First-principles data

C5H9EuN2O8 in C2221 / HSE / calculated minimum direct band gap: 3.59 eV
ThMgAsN in R-3m / HSE / calculated minimum direct band gap: 2.15 eV / calculated band gap including spin-orbit coupling: 1.91 eV / calculated minimum direct band gap with spin-orbit coupling: 2.05 eV
C8H14N2O9Sr in C2/c / HSE / calculated minimum direct band gap: 6.06 eV / calculated band gap including spin-orbit coupling: 6.04 eV
C17H16O3S in P-1 / r²SCAN+rVV10 / calculated minimum direct band gap: 3.17 eV
Ag4ClF3 in Pmmn / r²SCAN / calculated minimum direct band gap: 0.93 eV
CeVCl6 in C2/m / HSE / calculated minimum direct band gap: 2.35 eV
Rb2PbGeCl6 in P1 / HSE / calculated minimum direct band gap: 2.37 eV / calculated band gap including spin-orbit coupling: 1.77 eV / calculated minimum direct band gap with spin-orbit coupling: 1.77 eV
Ba2AgSbO6 in I4/m / HSE / calculated minimum direct band gap: 2.04 eV / calculated band gap including spin-orbit coupling: 1.86 eV / calculated minimum direct band gap with spin-orbit coupling: 2.04 eV